{"formula": "C2H2F3NO", "sg": "P212121", "xc": "r2SCAN+rVV10", "electrons per atom (filled shells, C 2p)": 1.6, "band centre from the valence band top (filled shells, C 2p) [eV]": -6.73, "electrons per atom (filled shells, H 1s)": 0.6, "band centre from the valence band top (filled shells, H 1s) [eV]": -6.32, "electrons per atom (filled shells, O 2p)": 4.6, "band centre from the valence band top (filled shells, O 2p) [eV]": -2.59}
{"formula": "Sc4NiCu2Ga", "sg": "R-3m, #166", "xc": "r2SCAN meta-GGA", "electrons per atom (filled shells, Sc 3d)": 1.9, "band centre from the Fermi level (filled shells, Sc 3d) [eV]": -1.99, "electrons per atom (filled shells, Ni 3d)": 8.9, "band centre from the Fermi level (filled shells, Ni 3d) [eV]": -2.08, "electrons per atom (filled shells, Cu 3d)": 9.7, "band centre from the Fermi level (filled shells, Cu 3d) [eV]": -3.37}